Simulation summary

When interstitial H in a non-crystalline In-Ga-Zn mixed oxide (In:Ga:Zn = 1:1:4 by moles of metal) (156-atom sample no. 5) is calculated with r²SCAN (remark: a learned potential made the glass; the activation energy is too high, to judge by measurements), the E_m (long-range, from the deepest site), q = +1 is 1.22 eV.
We ran DD-PBE0 on interstitial H in amorphous In-Ga-Sn oxide (In:Ga:Sn = 4:1:1) (155-atom sample no. 5) (remark: a learned potential made the glass; the activation energy is too high, to judge by measurements on In-Ga-Zn oxides) and found that its E_m (long-range, from the deepest site), q = +1 is 1.43 eV.
When H interstitial in amorphous In-Si-O (In:Si = 5:1) (155-atom sample no. 6) is calculated with r²SCAN (remark: a learned potential made the glass; the activation energy is too high, to judge by measurements on In-Ga-Zn oxides), the E_m (long-range, from the deepest site), q = +1 is 1.62 eV.
We ran HSE06 (relaxed in HSE06) on oxygen vacancy in amorphous gallium–zinc oxide (Ga:Zn atomic ratio 5:1) (174-atom sample no. 5) (remark: a learned potential made the glass; not checked against measurements; the highest saddle's energy is only estimated; corrected for the glass's own relaxation) and found that its E_m (long-range, from the deepest site), q = +2 is 1.40 eV.
When interstitial H in amorphous In-Ga-Mg oxide (In:Ga:Mg = 1:1:1) (154-atom sample no. 5) is calculated with HSE (remark: a learned potential made the glass; the activation energy is too high, to judge by measurements on In-Ga-Zn oxides), the E_m (long-range, from the deepest site), q = +1 is 1.98 eV.
When interstitial H in a non-crystalline In-Si-Zn mixed oxide (In:Si:Zn = 3:1:2 by moles of metal) (145-atom sample no. 3) is calculated with r²SCAN (remark: a learned potential made the glass; the activation energy is too high, to judge by measurements on In-Ga-Zn oxides), the E_m (long-range, from the deepest site), q = +1 is 1.21 eV.
When V_O in amorphous In-Ga-Zn-O (In:Ga:Zn = 10:1:1 at. ratio) (177-atom sample no. 1) is calculated with HSE06 (relaxed in HSE06) (remark: a learned potential made the glass; not checked against measurements; the highest saddle's energy is only estimated; a lower path may be missing), the E_m (long-range, from the deepest site), q = +2 is 1.77 eV.
We ran r²SCAN on interstitial H in amorphous In-Sn-Zn oxide (In:Sn:Zn = 4:1:1) (mean over samples) (remark: a learned potential made the glass; the activation energy is too high, to judge by measurements on In-Ga-Zn oxides) and found that its E_m (long-range, from the deepest site), q = +1 is 1.25 eV.